{"compound": "shorted capacitor of tetragonal (P42/nmc) HfO2 (100) between RuAl(110) electrodes", "system": "8 cation planes thick, clamped to the polar phase's lattice, pseudocubic indices, fourfold axis in the plane along the polar phase's long axis, CsCl-type RuAl strained to fit the film, abrupt single-domain model", "method": "RPBE on r2SCAN+rVV10 geometries", "remark": "not checked against measurements; the film's middle turned polar", "energy relative to the same capacitor with the film in the polar phase [meV per formula unit]": 36}
{"compound": "shorted capacitor of monoclinic (P21/c) Hf0.5Zr0.5O2 (001) between RuAl(110) electrodes", "system": "8 cation planes thick, ordered alloy, clamped to the polar phase's lattice, twofold axis a along the polar phase's long axis, CsCl-type RuAl strained to fit the film, abrupt single-domain model", "method": "LDA on r2SCAN+rVV10 geometries", "remark": "not checked against measurements", "energy relative to the same capacitor with the film in the polar phase [meV per formula unit]": -23, "interface-and-field contribution to the energy relative to the polar capacitor [J/m2]": 0.17}
{"compound": "a shorted capacitor of tetragonal (P42/nmc) HfO2 (100) between O-ended IrO2(100) electrodes", "system": "8 cation planes thick, clamped to the polar phase's lattice, pseudocubic indices, fourfold axis in the plane along the polar phase's long axis, rutile IrO2 strained to fit the film, abrupt single-domain model", "method": "PBEsol with a finer k-mesh on r2SCAN+rVV10 geometries", "remark": "not checked against measurements; the electrode is strained by up to 5.1%; the film didn't stay uniform, so its phase and any polarization are only the starting ones; an electrode reconstructed; the reference film became distorted at an interface", "energy relative to the same capacitor with the film in the polar phase [meV per formula unit]": -6}